DFT results

Q: What does PBEsol give for the (110) surface of ZrPtSi in F-43m (4.3 Å film)?
A: The work function is 3.7 eV.

Task: estimate the r2SCAN result for a GeNiPtSi(100) slab in P21, No. 4 (slab thickness = 4.9 Å).
Answer: work function 4.8 eV

Task: estimate the PBE+D2 result for a CaCoFeP2(100) slab in I-4m2, No. 119 (slab thickness = 5.7 Å) (remark: doubtful).
Answer: work function 4.0 eV

Q: What does LDA give for a rock-salt CZr(001) slab (slab thickness = 9.3 Å)?
A: The work function is 4.4 eV.
Measurements on CZr (Fm-3m) find a work function of 3.8 eV.